Computed values

* non-crystalline C:H (5 at.% H, ρ = 3.118 g/cm³): r2SCAN+rVV10 (remark: a learned potential made the glass) Young's modulus 732 GPa, average CN 3.75, mean bond length 1.522 angstrom, formation energy per atom 0.584 eV atom⁻¹, pressure 11 GPa
* non-crystalline SiB2.059C1.765N1.059 (ρ = 3.053 g/cm³): r2SCAN+rVV10 (remark: a learned potential made the glass) Young's modulus 376 GPa, mean bond length 1.683 angstrom, formation energy per atom -0.109 eV atom⁻¹, pressure 12 GPa
* non-crystalline silicon-carbon-oxygen-hydrogen (43 at.% Si, 40 at.% C, 9 at.% O and 8 at.% H, ρ = 2.671 g/cm³): r2SCAN+rVV10 (remark: a learned potential made the glass) Young's modulus 237 GPa, mean bond length 1.888 angstrom, formation energy per atom -0.279 eV atom⁻¹, pressure -7.1 GPa
* non-crystalline B0.632C0.368:H (5 at.% H, ρ = 2.197 g/cm³): r2SCAN+rVV10 (remark: a learned potential made the glass) Young's modulus 269 GPa, average CN 4.37, mean bond length 1.679 angstrom, formation energy per atom 0.309 eV atom⁻¹, pressure -5.1 GPa
* non-crystalline B0.5N0.5:H (8 at.% H, ρ = 2.975 g/cm³): r2SCAN+rVV10 (remark: a learned potential made the glass) Young's modulus 469 GPa, average CN 3.61, mean bond length 1.533 angstrom, formation energy per atom -0.847 eV atom⁻¹, pressure 12 GPa
* non-crystalline C:H (21 at.% H, ρ = 2.623 g/cm³): r2SCAN+rVV10 (remark: a learned potential made the glass) Young's modulus 451 GPa, average CN 3.54, mean bond length 1.499 angstrom, formation energy per atom 0.393 eV atom⁻¹, pressure 13 GPa
* non-crystalline SiC17.8N1.2 (ρ = 2.926 g/cm³): r2SCAN+rVV10 (remark: a learned potential made the glass) Young's modulus 510 GPa, average CN 3.50, mean bond length 1.540 angstrom, formation energy per atom 0.523 eV atom⁻¹, pressure 6.1 GPa
* amorphous B55N35H10 at 2.595 g/cm³: r2SCAN+rVV10 (remark: a learned potential made the glass) Young's modulus 366 GPa, average CN 3.93, mean bond length 1.592 angstrom, formation energy per atom -0.587 eV atom⁻¹, pressure 5.0 GPa
* non-crystalline B0.562C0.437:H (20 at.% H, ρ = 2.203 g/cm³): r2SCAN+rVV10 (remark: a learned potential made the glass) Young's modulus 243 GPa, average CN 4.34, mean bond length 1.646 angstrom, formation energy per atom 0.261 eV atom⁻¹, pressure 6.0 GPa
* non-crystalline SiC0.145N0.06 (ρ = 2.417 g/cm³): r2SCAN+rVV10 (remark: a learned potential made the glass) Young's modulus 137 GPa, mean bond length 2.214 angstrom, formation energy per atom 0.169 eV atom⁻¹, pressure -2.4 GPa
* amorphous C at 2.554 g/cm³: r2SCAN+rVV10 (remark: a learned potential made the glass) Young's modulus 405 GPa, average CN 3.17, mean bond length 1.452 angstrom, formation energy per atom 0.567 eV atom⁻¹, pressure 2.3 GPa
* non-crystalline Si0.258B0.226N0.516:H (38 at.% H, ρ = 2.545 g/cm³): r2SCAN+rVV10 (remark: a learned potential made the glass) Young's modulus 188 GPa, mean bond length 1.661 angstrom, formation energy per atom -0.554 eV atom⁻¹, pressure 11 GPa
* non-crystalline boron-carbon-nitrogen (62 at.% B, 8 at.% C and 30 at.% N, ρ = 2.645 g/cm³): r2SCAN+rVV10 (remark: a learned potential made the glass) Young's modulus 363 GPa, average CN 3.94, mean bond length 1.607 angstrom, formation energy per atom -0.413 eV atom⁻¹, pressure 2.5 GPa
* non-crystalline boron-carbon (28 at.% B and 72 at.% C, ρ = 2.901 g/cm³): r2SCAN+rVV10 (remark: a learned potential made the glass) Young's modulus 515 GPa, average CN 3.92, mean bond length 1.580 angstrom, formation energy per atom 0.498 eV atom⁻¹, pressure 9.9 GPa
* amorphous C46N30Si16B8 at 2.898 g/cm³: r2SCAN+rVV10 (remark: a learned potential made the glass) Young's modulus 309 GPa, average CN 3.29, mean bond length 1.577 angstrom, formation energy per atom -0.161 eV atom⁻¹, pressure 7.4 GPa
* non-crystalline boron-carbon-nitrogen (26 at.% B, 65 at.% C and 9 at.% N, ρ = 3.010 g/cm³): r2SCAN+rVV10 (remark: a learned potential made the glass) Young's modulus 587 GPa, average CN 3.79, mean bond length 1.553 angstrom, formation energy per atom 0.329 eV atom⁻¹, pressure 14 GPa